Calculated properties

| crystal | symmetry | method | HSE06-D4 adsorption energy of CO [eV] |
|---|---|---|---|
| (10-1)-oriented Ga2Sr3As4 surface | C2/c | the study of adsorption in HSE06+D4 (starting from r2SCAN's structures) | -0.44 |
| (011)-oriented MoNb2Ti3B4 surface | Amm2 | the study of adsorption in HSE06+D4 (starting from r2SCAN's structures) | -3.73 |
| (110)-oriented chalcopyrite-type zinc germanium phosphide surface | - | the study of adsorption in HSE06+D4 (starting from r2SCAN's structures) | -0.43 |
| (010)-oriented HgAg2GeSe3S surface | Cm | the study of adsorption in HSE06+D4 (starting from r2SCAN+rVV10's structures) | -0.44 |